1. Bi2Se3 (space group #164): DFT-HSE06 calculated E_g (monolayer) 1.44 eV
2. triclinic CaGe2O5, neutral V_Ge defect, site 2i at 0.31 0.68 0.74, Ge-rich: DFT-r2SCAN energy of formation 8.92 eV
3. GdAu2Si2 (space group #139), (101) face, a half-occupied layer of Gd termination above Au: DFT-r2SCAN surface energy γ 1.15 J/m²
4. C7H6AgF3N4O3S (space group #4), (101) face, H termination above F (out of CNHF), CNH (out of CNHF) and 2 C, from the bulk band edges: DFT-HSE06 E_vac − E_CBM 1.45 eV
5. VSiF6 (space group #148), neutral Va_V defect, V-rich: r2SCAN+U energy of formation 4.14 eV
6. MgBeO2 (space group Pna21), Mg on Be's site, in the growth that favours it most: r2SCAN with HSE06 band edges E_form (E_F at midgap) 0.76 eV
7. MgHgZn2S4 (space group #121), (001) face, a half-occupied layer of Zn termination above 2 S, from the bulk band edges: DFT-HSE06 E_vac − E_VBM 6.41 eV
8. R-Nb2O5, C_O defect, site 2a at 0 0 0: DD-RSH-CAM zero-phonon energy for hole capture at a centre of charge +3 3.49 eV, relaxation energy for hole capture in charge state +3 1.04 eV, avg. phonon energy (h⁺ capture at q = +3) 104 meV, lower bound on the HR factor for hole capture at charge +3 10.0, ΔE_b (classical, nonradiative hole capture, q = +3) 1.44 eV, luminescence band maximum for radiative capture of a hole by the defect with charge +3 2.45 eV
9. ordered Mg0.2Cd0.8Te (space group #119), (1110) face, MgCd4Te5 termination above MgCd4Te5, from the bulk band edges: DFT-HSE06 E_vac − E_VBM 5.85 eV
10. HfZrO4 (space group Pc), La on Zr's site next to Y on Zr's site, an ordered alloy: DFT-HSE06 (remark: the host may rearrange around La_Zr–Y_Zr(+2); the host may rearrange around La_Zr–Y_Zr(+1)) transition level ε(2+/+) measured from the VBM 0.45 eV, transition level ε(2+/+) measured down from the CBM 5.13 eV
11. CsAl(NH2)4 (space group P4/n), (101) surface, ending in H (out of 3 H) over 2 H (out of NH2), N, N (out of NH2), 2 H (out of 3 H) and H, from the bulk band edges: r2SCAN+rVV10 E_vac − E_VBM 4.58 eV
12. AgAlO2 (space group Pna21), Mg on Al's site: r2SCAN with HSE06 band edges (remark: further charges may be stable) 0–0 transition energy for electron capture starting from charge state 0 1.09 eV, relaxation energy for electron capture in charge state 0 0.96 eV, avg. phonon energy (e⁻ capture at q = 0) 50 meV, classical barrier for nonradiative electron capture in the 0 charge state 0.00 eV